| crystal | symmetry | case | method | remark | quadrupole coupling eQVzz/h of ²⁷Al [MHz] | field-gradient asymmetry η | net spin on the atom (in its Voronoi cell) [electrons] | net s spin on the atom (in its PAW sphere) [electrons] | net p spin on the atom (in its PAW sphere) [electrons] | net d spin on the atom (in its PAW sphere) [electrons] |
|---|---|---|---|---|---|---|---|---|---|---|
| alpha-alumina | R-3c | aluminum self-interstitial (Al_i), charge 0, spin 1/2, about C3 symmetry, nucleus: Al with 3 O at 1.80 Å and 1 Al at 2.24 Å, part of the defect, 2.42 Å from the atom with the most spin | HSE06 | the state is in doubt | -24.9 | 0.00 | 0.306 | 0.043 | 0.104 | 0.028 |